Calculated properties

half-Heusler YNiBi, (110) surface, 13.5 Å film | r2SCAN meta-GGA | electron affinity: 3.47 eV